Formula & Space group & Case & Method & Remark & Result & experiment \\
\hline
YNbO4 & P2/c & - & SevenNet-l3i5 (machine-learned potential) & - & ΔH$_f$ -3.1 eV atom⁻¹ & - \\
Sc$_3$Ga$_2$N$_5$ & C2/m, #12 & (100) facet, 13.9 Å thick layer & LDA & - & avg. NN distance r$_{NN}$ 2.057 Å; geometric slab thickness excluding atomic radii 13.14 Å; min. internuclear distance 1.911 Å & - \\
W$_3$Mo$_2$Si$_{10}$ & Fmmm, #69 & (010) facet, 7.8 Å thick layer & r2SCAN+rVV10 & doubtful & DOS within ~0.2 eV of E$_F$ 0.461 states/eV per atom & - \\
Bi4Sb2Te9 & - & sheet & rev-vdW-DF2 & doubtful: it includes the strain energy of another functional's geometry & ΔH$_f$ -0.1 eV atom⁻¹ & - \\
CuPt-type Ga$_2$AsSb & - & (11$\bar{2}$0) facet, 6.3 Å thick layer & PBEsol & doubtful & DOS within ~0.2 eV of E$_F$ 0.072 states/eV per atom & - \\
PbTi$_2$SnO$_6$ & P4mm, #99 & substitutional fluorine impurity at the oxygen site (1-fold site), 16.7% F-doped & r2SCAN & - & total spin magnetic moment of the cell 1 Bohr magnetons; largest local spin magnetic moment μ$_{spin}$ 0.845 Bohr magnetons & - \\
zinc-blende InSb & F$\bar{4}$3m, #216 & (110) facet, 7.0 Å thick layer & PBE & - & electron affinity 4.3 eV & electron affinity = 4.59 eV (single crystal, (110) face, photoelectric threshold minus gap) \\
YScSiO$_5$ & C2, #5 & neutral oxygen vacancy (site 2 of 10), 32-atom simulation cell & r2SCAN & - & mean radial displacement of the defect's first coordination shell (positive outward) 0.025 Å; largest host-atom relaxation distance 0.067 Å & - \\
KI & - & (001) film, about 11 Å thick, with Na for the outermost K & HSE06@PBE & - & computed minimum direct energy gap 4.249 eV & - \\
Ni$_2$TiO$_4$ & Fd$\bar{3}$m, #227 & substitutional aluminum impurity at the titanium site, 25% Al-doped & PBEsol & - & total spin magnetic moment of the cell 15 Bohr magnetons; largest local spin magnetic moment μ$_{spin}$ 1.432 Bohr magnetons & - \\
AgCuAl & I4mm & (100) surface, 14.2 Å film & PBE & - & avg. NN distance r$_{NN}$ 2.602 Å; geometric slab thickness excluding atomic radii 12.93 Å; min. internuclear distance 2.469 Å & - \\
HfZrBr$_8$ & P2, #3 & substitutional sulfur impurity at the bromine site (site 2 of 4), site fraction 1/32 & optB88-vdW & - & total spin magnetic moment of the cell 1 Bohr magnetons; largest local spin magnetic moment μ$_{spin}$ 0.766 Bohr magnetons & - \\
CuInF4 & C2/m & (100) surface, 6.9 Å film & PBEsol & - & WF 5.3 eV & - \\
GaAl$_2$Sb$_3$ & P3m1, #156 & (11$\bar{2}$0) facet, 6.6 Å thick layer & PBE+D3 & - & electron affinity 4.7 eV & - \\
nantokite (CuCl) & - & - & PET-MAD-S 1.6 (machine-learned potential) & - & ΔH$_f$ -0.6 eV atom⁻¹ & formation enthalpy = -32.6 kcal/mol (298 K) \\
Y$_6$I$_5$Cl & - & 2D slab & HSE06 & - & computed energy band gap 0.0 eV & - \\
HfSiC$_2$ & P3m1, #156 & (11$\bar{2}$0) facet, 8.3 Å thick layer & PBEsol & - & ionization potential 4.0 eV & - \\
HfTiGe$_2$Si$_2$ & C2, #5 & - & PBE & - & volume per atom 16 A^3/atom & - \\
orthorhombic SnSe & Pnma, #62 & 2D slab, 3L & LDA & doubtful & harmonic average of the effective mass of holes over crystal directions 0.209 m_0 & - \\
Cd$_3$HgS$_2$Se$_2$ & Pmm2, #25 & - & RPBE & - & computed widest DOS gap near the Fermi level E$_F$ 0.473 eV; computed energy separation between the highest filled and lowest empty states 0.473 eV & - \\
Ru$_2$Co$_3$AgAl$_6$ & P$\bar{3}$m1, #164 & substitutional cadmium impurity at the aluminum site (next to 3 Ag, 6 Al, 4 Co and 1 Ru), 5.56% Cd-doped & PBE & - & cell length a 4.201 Å; length of lattice vector c 10.43 Å; average distance from the impurity site to the 14 nearest atoms 2.842 Å; volumetric strain based on volume per atom 1.507 % & - \\
ScSbSe$_2$Te & R3m, #160 & - & HSE06 & - & computed energy band gap 0.8 eV & - \\
In$_4$GaBP$_3$As$_3$ & Cm, #8 & - & PBEsol & doubtful: the gap is so narrow that the bands may be inverted & harmonic average of the effective mass of holes over crystal directions 0.052 m_0 & - \\
In$_2$S$_2$Te & C2, #5 & - & PBE & - & average distance between Te and its 4 nearest neighbours 2.941 Å & - \\